{"formula": "rhombohedral Na2LaInCl6", "sg": "R3", "xc": "HSE06", "calculated electronic band gap [eV]": 4.58}